| formula | symmetry | case | functional | conduction band minimum below the vacuum level [eV] |
|---|---|---|---|---|
| CoO6SeSr(11-20) slab | P312 | slab thickness = 7.3 Å | DFT-r2SCAN | 6.06 |
| Rb2PtH6 | Fm-3m | (110) surface, 11.9 Å film | DFT-r2SCAN | 1.42 |